Computed values

## monoclinic BaMg$_{3}$Ge$_{2}$ (C2/m, no. 12)
r2SCAN results
density: 4.01 g/cm³
energy above competing phases: 48 meV/atom
cohesive energy: 2.95 eV/atom
states at Fermi level: 0.32 per eV per atom

## Ta8Sn (I4/mmm)
r2SCAN results
density: 15.68 g/cm³
energy above competing phases: 60 meV/atom
cohesive energy: 7.45 eV/atom
states at Fermi level: 0.96 per eV per atom

## α-NaFeO2-type SrHfN$_{2}$
r2SCAN+rVV10 results
density: 8.63 g/cm³
energy above competing phases: 5 meV/atom
cohesive energy: 6.23 eV/atom

## orthorhombic ordered Bi$_{2}$Se$_{1.5}$S$_{1.5}$ (Pmc2$_{1}$, no. 26)
r2SCAN+D4 results
density: 7.24 g/cm³
energy above competing phases: 12 meV/atom

## monoclinic Y$_{2}$Hf$_{2}$N$_{3}$ (C2/m, no. 12)
r2SCAN results
density: 9.03 g/cm³
energy above competing phases: 45 meV/atom
cohesive energy: 6.72 eV/atom
states at Fermi level: 0.29 per eV per atom

## tetragonal Zr$_{2}$MoPd (P4/mmm, no. 123)
r2SCAN results
density: 8.62 g/cm³
energy above competing phases: -6 meV/atom
cohesive energy: 5.69 eV/atom
states at Fermi level: 0.61 per eV per atom

## hexagonal SrNi$_{9}$P$_{5}$ (P6$_{3}$/mmc, no. 194)
r2SCAN results
density: 6.63 g/cm³
energy above competing phases: -33 meV/atom
cohesive energy: 4.74 eV/atom
states at Fermi level: 0.54 per eV per atom

## orthorhombic Ni$_{2}$Ir (Cmcm, no. 63)
r2SCAN results
density: 14.39 g/cm³
energy above competing phases: 47 meV/atom
cohesive energy: 5.44 eV/atom
states at Fermi level: 1.28 per eV per atom

## theta-Al$_{2}$O$_{3}$ (C2/m, no. 12)
r2SCAN results
density: 3.62 g/cm³
energy above competing phases: 21 meV/atom
cohesive energy: 6.43 eV/atom
lab value: density = 3.69 g/cm³ (θ); Al2O3 (corundum, R-3c): cohesive energy = 731 kcal/mol

## AgAlTe2 (I-42d)
r2SCAN results
density: 5.27 g/cm³
energy above competing phases: -46 meV/atom
cohesive energy: 3.19 eV/atom

## monoclinic Nb6C5 (C2/m)
r2SCAN results
density: 7.62 g/cm³
energy above competing phases: -66 meV/atom
cohesive energy: 7.66 eV/atom
states at Fermi level: 0.36 per eV per atom

## WC-type TaN
r2SCAN results
density: 15.03 g/cm³
energy above competing phases: 22 meV/atom
cohesive energy: 7.71 eV/atom
states at Fermi level: 0.03 per eV per atom
lab value: TaN (hexagonal, P-62m): cohesive energy = 7.8 eV per atom (atomization enthalpy at 298 K, thermochemical cycle); TaN (ε, hexagonal, P-62m): density = 13800 kg/m³, or 13.8 g/cm³

## ecandrewsite (ZnTiO$_{3}$)
r2SCAN+rVV10 results
density: 5.24 g/cm³
energy above competing phases: -4 meV/atom
cohesive energy: 5.74 eV/atom
lab value: density = 5.12 g/cm³ (298 K)

## Sc5HfN6 (C2/m)
r2SCAN results
density: 5.93 g/cm³
energy above competing phases: -12 meV/atom
cohesive energy: 6.80 eV/atom
states at Fermi level: 0.13 per eV per atom

## monoclinic La$_{2}$SiO$_{5}$
r2SCAN results
density: 5.46 g/cm³
energy above competing phases: -35 meV/atom
cohesive energy: 6.95 eV/atom

## tetragonal CaC$_{4}$O$_{4}$ (I4$_{1}$/amd, no. 141)
r2SCAN+rVV10 results
density: 2.10 g/cm³
energy above competing phases: 369 meV/atom
cohesive energy: 6.18 eV/atom

## T2-Ta$_{5}$SiB$_{2}$ (I4/mcm, no. 140)
r2SCAN results
density: 14.21 g/cm³
energy above competing phases: -38 meV/atom
cohesive energy: 7.84 eV/atom
states at Fermi level: 0.30 per eV per atom

## Zr7N8 (P-1)
r2SCAN results
density: 6.57 g/cm³
energy above competing phases: 3 meV/atom
cohesive energy: 7.09 eV/atom
states at Fermi level: 0.23 per eV per atom

## rhombohedral Sr$_{2}$Hf$_{7}$O$_{16}$ (R$\bar{3}$, no. 148)
r2SCAN results
density: 8.92 g/cm³
energy above competing phases: 4 meV/atom
cohesive energy: 7.48 eV/atom

## rhombohedral MgCN$_{2}$ (R$\bar{3}$m, no. 166)
r2SCAN results
density: 2.46 g/cm³
energy above competing phases: -317 meV/atom
cohesive energy: 5.48 eV/atom

## Cu2Mg3(AsO4)3 (C2/c)
r2SCAN+rVV10 results
density: 4.36 g/cm³
energy above competing phases: -17 meV/atom
cohesive energy: 4.73 eV/atom

## tetragonal ordered Mg$_{0.5}$Zn$_{0.5}$S (P$\bar{4}$m2, no. 115)
r2SCAN results
density: 3.03 g/cm³
energy above competing phases: 31 meV/atom
cohesive energy: 3.57 eV/atom

## hexagonal InHf$_{3}$N$_{2}$ (P6$_{3}$/mmc, no. 194)
r2SCAN results
density: 12.56 g/cm³
energy above competing phases: 27 meV/atom
cohesive energy: 6.60 eV/atom
states at Fermi level: 0.39 per eV per atom

## Ag3O (P-31m)
r2SCAN results
density: 9.25 g/cm³
energy above competing phases: -17 meV/atom
cohesive energy: 2.99 eV/atom
states at Fermi level: 0.14 per eV per atom

## L12 Cu$_{3}$Au
r2SCAN results
density: 12.36 g/cm³
energy above competing phases: -10 meV/atom
cohesive energy: 3.82 eV/atom
states at Fermi level: 0.26 per eV per atom

## orthorhombic TaW (Cmmm, no. 65)
r2SCAN results
density: 18.05 g/cm³
energy above competing phases: 46 meV/atom
cohesive energy: 8.02 eV/atom
states at Fermi level: 0.76 per eV per atom

## cubic BaTaO$_{3}$ (Pm$\bar{3}$m, no. 221)
r2SCAN results
density: 8.88 g/cm³
energy above competing phases: 39 meV/atom
cohesive energy: 6.82 eV/atom
states at Fermi level: 0.23 per eV per atom

## NbFe4Au (F-43m)
r2SCAN+rVV10 results
density: 10.64 g/cm³
energy above competing phases: 32 meV/atom
cohesive energy: 5.08 eV/atom
states at Fermi level: 0.94 per eV per atom

## tetragonal Ca$_{4}$As$_{2}$O (I$\bar{4}$2d, no. 122)
r2SCAN+rVV10 results
density: 2.73 g/cm³
energy above competing phases: 209 meV/atom
cohesive energy: 4.32 eV/atom